Sc4SiSe3 in I4/mmm by r²SCAN => incompressibility 85 GPa
Ti2WAl in P4/mmm, tetragonal by r²SCAN => incompressibility 153 GPa
diamminenickel(II) chloride (Ni(NH3)2Cl2) in C2/m, monoclinic by r²SCAN+U+rVV10 => incompressibility 27 GPa
Mg2As2O5 in P-1 by r²SCAN => incompressibility 55 GPa
NaSnP in P63mc, hexagonal by r²SCAN+rVV10 => incompressibility 36 GPa
LaMgZnGe2 in I-4m2, tetragonal by r²SCAN => incompressibility 71 GPa
CeIrSb in Pnma by r²SCAN => incompressibility 114 GPa
Sc5RhPd4 in P4/mmm, tetragonal by r²SCAN => incompressibility 127 GPa
Sr2PdSn2 in C2/m by r²SCAN => incompressibility 48 GPa
grattarolaite (Fe3O3(PO4)) by r²SCAN+U => incompressibility 155 GPa
Ba3Ca12Mg in P4/mmm, tetragonal by r²SCAN => incompressibility 15 GPa
Ba5CrN5 in C2/m, monoclinic by r²SCAN+rVV10 => incompressibility 38 GPa
AgZnAl in P3m1 by r²SCAN => incompressibility 97 GPa
Rb3CrBr6 in R-3c, rhombohedral by r²SCAN+U+rVV10 => incompressibility 12 GPa
NbVCu2Si4 in P4mm, tetragonal by r²SCAN => incompressibility 171 GPa
Ba2AuZnN in P21/m by r²SCAN+rVV10 => incompressibility 27 GPa
La6IrSe3S2 in C2/m, monoclinic by r²SCAN+rVV10 => incompressibility 76 GPa
Ba3ZnGa in Cmcm, orthorhombic by r²SCAN+rVV10 => incompressibility 17 GPa
SmNiC2 in Amm2, orthorhombic by r²SCAN => incompressibility 161 GPa
Cr2(PO4)I in P21/c, monoclinic by r²SCAN+U => incompressibility 88 GPa
Ca2Au3Ga4Sn in P-4m2, tetragonal by r²SCAN => incompressibility 78 GPa
ErPtAl in Pnma by r²SCAN => incompressibility 127 GPa
Mo2Ir2PtB5 in Imm2, orthorhombic by r²SCAN => incompressibility 295 GPa
C16H12N2O8Zn in Fdd2, orthorhombic by r²SCAN+rVV10 => incompressibility 24 GPa
HgGa2Se2 in R-3m by r²SCAN+rVV10 => incompressibility 27 GPa
SrAgP3O9 in P-1, triclinic by r²SCAN => incompressibility 59 GPa
Ni4PdCu in C2/m, monoclinic by r²SCAN => incompressibility 195 GPa
Pb2(HF2)(PF6)F2 in P-1, triclinic by r²SCAN+rVV10 => incompressibility 44 GPa
La2ZnMoO6 in P-1, triclinic by r²SCAN+U => incompressibility 156 GPa
Zr3Pt3Zn2Al in Amm2, orthorhombic by r²SCAN => incompressibility 162 GPa
type-II clathrate germanium by r²SCAN => incompressibility 62 GPa [measured: Ge (diamond, Fd-3m): bulk modulus 76 GPa]
Y2NiSb4 in P-4m2, tetragonal by r²SCAN+rVV10 => incompressibility 78 GPa